r²SCAN predicts that a (20-23) slab of Ta4GaC3 (space group P6_3/mmc) has a γ_surf of 2.45 J/m^2.
r²SCAN+rVV10 predicts that a (211) slab of PaB12 (space group Fm-3m) has a γ_surf of 3.37 J/m^2.
r²SCAN gives a (001) slab of CuMnO3 (space group P-1) a γ_surf of 0.68 J/m^2.
r²SCAN gives a (110) slab of Y2AgCd (space group P4/mmm) a γ_surf of 1.07 J/m^2.
r²SCAN+rVV10 gives a (101) slab of kesterite Ag2ZnSnTe4 a γ_surf of 0.40 J/m^2.
PBEsol gives a (105) slab of YRh2Ge2 (space group I4/mmm) a γ_surf of 1.48 J/m^2.
r²SCAN+rVV10 gives the (10-17) surface of Ge2TeSe (space group R3m) a γ_surf of 0.38 J/m^2.
r²SCAN+U gives a (001) slab of CaV3O8 (space group C2/m) a γ_surf of 0.65 J/m^2.
r²SCAN+rVV10 predicts that a (001) slab of Nd2Bi (space group I4/mmm) has a γ_surf of 0.84 J/m^2.
r²SCAN gives the (01-1) surface of In8Tc(PF6)7F6 (space group P1) a γ_surf of 0.07 J/m^2.
r²SCAN gives a (104) slab of Ni6O7 (space group P-1) a γ_surf of 0.92 J/m^2.
r²SCAN gives a (101) slab of MgAgAl (space group Amm2) a γ_surf of 0.99 J/m^2.
r²SCAN+rVV10 gives a (110) slab of SiO2 (space group C2/m) (remark: may be polar) a γ_surf of 1.42 J/m^2. In experiments on SiO2 (amorphous), the mean surface energy is 0.26 J/m² (296 K, total surface energy, anhydrous, heat of solution).
r²SCAN+rVV10 gives a (100) slab of La2NiSb (space group Pnma) a γ_surf of 1.04 J/m^2.
r²SCAN+rVV10 predicts that a (011) slab of LaCuTeS (space group P2_1/c) has a γ_surf of 0.74 J/m^2.
r²SCAN gives a (02-21) slab of Ba8La15LuO32 (space group R-3m) (remark: perhaps lowered by a distortion) a γ_surf of 0.88 J/m^2.
r²SCAN gives a (001) slab of ordered TiGe1.5Si0.5 (space group Pmma) a γ_surf of 1.22 J/m^2.
r²SCAN predicts that a (001) slab of Ta5Ga3 (space group I4/mcm) has a γ_surf of 2.38 J/m^2.
r²SCAN predicts that the (20-23) surface of Hf2Ni3Si (space group P63/mmc) (no spin) has a γ_surf of 2.32 J/m^2.
r²SCAN gives a (123) slab of ordered Ag2MgGe0.875Si0.125O4 (space group I-4) (remark: perhaps lowered by a distortion) a γ_surf of 1.01 J/m^2.
r²SCAN predicts that a (113) slab of CeMg2Si2-type BaPd2As2 has a γ_surf of 0.71 J/m^2.
r²SCAN predicts that the (0001) surface of Mg7Zn4SnO12 (space group P3m1) (remark: may be polar) has a γ_surf of 0.60 J/m^2.
r²SCAN gives a (111) slab of GdHfRh2 (space group Fm-3m) a γ_surf of 1.47 J/m^2.
r²SCAN predicts that a (110) slab of Ba2BiInO6 (space group Fm-3m) has a γ_surf of 1.20 J/m^2.